| Crystal | Space group | Case | Method | Remark | Result |
|---|---|---|---|---|---|
| PdPS | P213 | neutral S vacancy, 24-atom cell | HISS | - | density of states within about 0.4 eV of the Fermi energy 0.347 states/eV per atom |
| Hf2TiTe6 | No. 162 | - | HSE06+D3(BJ) | - | density of states within about 0.4 eV of the Fermi energy 0.228 states/eV per atom |
| Pt2Si | I4/mmm | - | r²SCAN-L | - | density of states within about 0.4 eV of the Fermi energy 0.284 states/eV per atom |
| Y6Bi3TeSe2 | C2/m | - | hybrid DFT (HSE06) | - | density of states within about 0.4 eV of the Fermi energy 0.371 states/eV per atom |
| La6RhP2S3 | No. 12 | neutral lanthanum vacancy (next to 2 P, 1 Rh and 3 S), 36-atom simulation cell | hybrid DFT (HSE06) | - | density of states within about 0.4 eV of the Fermi energy 0.361 states/eV per atom |
| TiTaPt2Al4 | No. 25 | - | DFT (r2SCAN) | - | density of states within about 0.4 eV of the Fermi energy 0.592 states/eV per atom |
| Mg5Sc4 | No. 139 | indium at the magnesium position (next to 8 Mg and 4 Sc), 5% In doping | MN12-SX | - | density of states within about 0.4 eV of the Fermi energy 0.764 states/eV per atom |
| L12 CrPt3 | No. 221 | cobalt at the chromium position, 1 out of 8 | hybrid DFT (HSE06) | - | density of states within about 0.4 eV of the Fermi energy 0.766 states/eV per atom; near-EF spin polarization 22.33 %; highest spin moment of any atom 3.444 Bohr magnetons |
| Hf2TiNi | P4/mmm | Zr substituting for Hf, 1 in 16 | DFT (r2SCAN) | - | density of states within about 0.4 eV of the Fermi energy 0.827 states/eV per atom |
| ZrMoS2Te2 | No. 156 | neutral sulfur vacancy (next to 3 Zr), 24-atom simulation cell | hybrid DFT (HSE06) | - | density of states within about 0.4 eV of the Fermi energy 0.205 states/eV per atom |
| Mg2LaZn4 | No. 139 | neutral magnesium vacancy, 28-atom simulation cell | rMS-RPBEl | - | density of states within about 0.4 eV of the Fermi energy 0.451 states/eV per atom |
| 2H-NbS2 | - | - | GFN1-xTB (tight binding) | doubtful: it relaxed to a cell whose proportions differ from the given one's by over 8% | density of states within about 0.4 eV of the Fermi energy 1.020 states/eV per atom |
| Ca2GaAl2 | No. 12 | tin at the gallium position, 1 out of 6 | rMS-RPBEl | - | density of states within about 0.4 eV of the Fermi energy 0.407 states/eV per atom |
| Sc2BiS | No. 166 | chlorine at the sulfur position, 1 out of 7 | DFT (r2SCAN) | - | density of states within about 0.4 eV of the Fermi energy 0.469 states/eV per atom |
| TaSnSSe3 | No. 156 | neutral tin-on-tantalum antisite, 24-atom simulation cell | r²SCAN+rVV10 | - | density of states within about 0.4 eV of the Fermi energy 0.213 states/eV per atom |
| Ni2Ag2Cu2Al9 | No. 156 | neutral aluminum vacancy (site 6 of 9), 45-atom simulation cell | hybrid DFT (HSE06) | - | density of states within about 0.4 eV of the Fermi energy 0.170 states/eV per atom |